According to HSE06, germanium incorporated on the nitrogen sublattice (Ge_N) in wurtzite gallium(III) nitride (charge 0, spin 1/2, about C1 symmetry, nucleus: Ga with 4 N at 1.93 to 1.95 Å, 5.0 Å from the atom with the most spin) has a ⁶⁹Ga quadrupole coupling constant of -7.02 MHz, an asymmetry parameter of the electric-field-gradient (EFG) tensor of 0.44, a N↑ − N↓ in the atom's Voronoi cell of 0.007 electrons, a s-orbital spin population in the atom's PAW sphere of 0.001 electrons, a spin-up minus spin-down p occupation in the atom's PAW sphere of 0.004 electrons and a d-projected spin magnetization within the atom's PAW sphere of 0.003 electrons.